Simulation summary

| formula | space group | case | functional | remark | result |
|---|---|---|---|---|---|
| hexagonal As1 Ni1 P1 Zr2(11-20) surface | P6_3/mmc, no. 194 | 3.8 Å thick film | r2SCAN+rVV10 | - | near-Fermi-level density of states (DOS, window half-width ≈ 0.2 eV) 0.874 states/eV per atom |
| Sc4Pt2AgZn | R-3m | (11-20) surface, 9.3 Å film | r²SCAN | - | near-Fermi-level density of states (DOS, window half-width ≈ 0.2 eV) 0.787 states/eV per atom |
| tetragonal Al5 Cu1 Ir1 Ni3 | P4mm, no. 99 | - | HISS | - | near-Fermi-level density of states (DOS, window half-width ≈ 0.2 eV) 0.225 states/eV per atom |
| monoclinic Ge3 Si3 Ta2 Ti1(001) surface | C2, no. 5 | 13.3 Å thick film | GGA-PBEsol | - | near-Fermi-level density of states (DOS, window half-width ≈ 0.2 eV) 0.616 states/eV per atom |
| NdTe | - | (001) film, about 10 Å thick, with Y for the outermost Nd | PBEsol+SOC | - | near-Fermi-level density of states (DOS, window half-width ≈ 0.2 eV) 1.617 states/eV per atom; maximum spin magnetic moment on a single atom 3.217 μ_B; maximum absolute local orbital moment 2.592 μ_B |
| rhombohedral Au3 Ca4 Rh1(10-10) surface | R-3m, no. 166 | 5.7 Å thick film | HSE | doubtful | near-Fermi-level density of states (DOS, window half-width ≈ 0.2 eV) 0.351 states/eV per atom |
| Hf3Pt2PdZnIn2 | Amm2 | - | vdW-DF-cx | - | near-Fermi-level density of states (DOS, window half-width ≈ 0.2 eV) 0.315 states/eV per atom |
| monoclinic Au1 La8 Zn2(010) surface | C2/m, no. 12 | 7.8 Å thick film | HSE | - | near-Fermi-level density of states (DOS, window half-width ≈ 0.2 eV) 0.917 states/eV per atom |
| rhombohedral Bi1 In1 O2 | R-3m, no. 166 | - | GGA-PBEsol | - | near-Fermi-level density of states (DOS, window half-width ≈ 0.2 eV) 0.151 states/eV per atom; Fermi velocity averaged over the Fermi surface 12.29 10⁵ m/s |
| tetragonal Ga1 Mn1 Ni1 Pd1(100) surface | I-4m2, no. 119 | 7.6 Å thick film | r²SCAN | - | near-Fermi-level density of states (DOS, window half-width ≈ 0.2 eV) 0.506 states/eV per atom; DOS spin polarization near EF -10.94 %; maximum spin magnetic moment on a single atom 4.381 μ_B |
| tetragonal Al3 Co2 Fe1 | P4/mmm, no. 123 | - | LDA | - | near-Fermi-level density of states (DOS, window half-width ≈ 0.2 eV) 0.588 states/eV per atom; DOS spin polarization near EF -48.39 %; maximum spin magnetic moment on a single atom 0.482 μ_B |
| Al1 Ca1 Ga1 Zn2 | - | film, in (100) orientation,, t_film ≈ 10 Å, surface ∥ parent {100}_tet, Sn replacing the outermost Al | GGA-PBEsol | - | near-Fermi-level density of states (DOS, window half-width ≈ 0.2 eV) 0.407 states/eV per atom |
| rhombohedral La3 Y2(0001) surface | R-3m, no. 166 | 14.6 Å thick film | r²SCAN | - | near-Fermi-level density of states (DOS, window half-width ≈ 0.2 eV) 1.229 states/eV per atom |
| hexagonal Cu5 In1 | P-62m, no. 189 | - | r²SCAN | - | near-Fermi-level density of states (DOS, window half-width ≈ 0.2 eV) 0.286 states/eV per atom |
| trigonal Bi2 Hg1(10-10) surface | P-3m1, no. 164 | 15.6 Å thick film | r²SCAN | - | near-Fermi-level density of states (DOS, window half-width ≈ 0.2 eV) 0.448 states/eV per atom |
| PuRh3 | Pm-3m | (111) surface, 4.5 Å film | rev-vdW-DF2 | - | near-Fermi-level density of states (DOS, window half-width ≈ 0.2 eV) 4.260 states/eV per atom |
| tetragonal Ru1 Sn2 | I4/mcm, no. 140 | - | vdW-DF-cx | - | near-Fermi-level density of states (DOS, window half-width ≈ 0.2 eV) 0.681 states/eV per atom |
| tetragonal Cu4 Rh1 Zn5 | P4/mmm, no. 123 | - | vdW-DF-cx | - | near-Fermi-level density of states (DOS, window half-width ≈ 0.2 eV) 0.270 states/eV per atom |
| tetragonal Pd5 Sc4 Y1(110) surface | P4/mmm, no. 123 | 9.4 Å thick film | HSE | doubtful | near-Fermi-level density of states (DOS, window half-width ≈ 0.2 eV) 0.535 states/eV per atom |
| tetragonal Ag1 Cu1 Sc1 Y1(110) surface | P4mm, no. 99 | 11.9 Å thick film | HSEsol | - | near-Fermi-level density of states (DOS, window half-width ≈ 0.2 eV) 0.594 states/eV per atom |
| orthorhombic Ge3 Ni1 Pt5 | Amm2, no. 38 | - | r2SCAN+rVV10 | - | near-Fermi-level density of states (DOS, window half-width ≈ 0.2 eV) 0.258 states/eV per atom |
| orthorhombic Ge2 Hf1(100) surface | Cmcm, no. 63 | 5.7 Å thick film | HSE | - | near-Fermi-level density of states (DOS, window half-width ≈ 0.2 eV) 0.597 states/eV per atom |
| orthorhombic Ca2 O3 Sc1(001) surface | Immm, no. 71 | 14.8 Å thick film | HSE | - | near-Fermi-level density of states (DOS, window half-width ≈ 0.2 eV) 0.217 states/eV per atom |
| cubic In2 N1 Y6(111) surface | Fm-3m, no. 225 | 11.1 Å thick film | r²SCAN | - | near-Fermi-level density of states (DOS, window half-width ≈ 0.2 eV) 1.067 states/eV per atom |